{"compound": "Ti4MoC5", "space_group": "R-3m", "system": "element: Mo", "method": "r2SCAN, harmonic", "r2SCAN rms vibrational amplitude of Mo per Cartesian direction at 298 K [Å]": 0.061}